Calculated properties

r2SCAN meta-GGA gives LaRhCu (Imma) a density of 9.23 g/cm³, an energy above competing phases of 60 meV/atom, a cohesive energy of 4.92 eV/atom and a states at Fermi level of 0.40 per eV per atom.

r2SCAN meta-GGA predicts that MoSi (P2_13) has a formation energy of -0.3 eV/atom.

r2SCAN meta-GGA predicts that Hf14ZrReO32 (P1) has a largest atomic moment of 1.40 μB and a magnetisation of 0.06 T.

r²SCAN+U fit to orders gives double perovskite barium nickel tungstate (transition: Néel) a mean-field Néel temperature by the fit to orders of 44 K, a Curie-Weiss temperature by the fit to orders of -46 K and a magnon bandwidth by the fit to orders of 12 meV.